Computed values

With RPBE, we obtain for monoclinic MnS₂Zn [No. 8] ((001)-plane biaxial strain: +0.5%) a net magnetization of 0.00 μB per atom.
Calculations on tetragonal HfO₈Si₂Sn [No. 119] with LAK yield a harmonic average of the effective mass of holes over crystal directions of 2.232 m_0.
Calculations on orthorhombic ordered W₀.₂₅Mo₀.₇₅Se₀.₅Te₁.₅ [No. 44] (+1.5% [001]/[100] shear strain) with PBE yield an average electron effective mass of 0.78 m_0.
With PBEsol, we obtain for tetragonal ordered Hf₀.₅Zr₀.₅SiO₄ [No. 119] ((001)-plane biaxial strain: -4.5%) an average in-plane stress (tensile positive) of -21.61 GPa.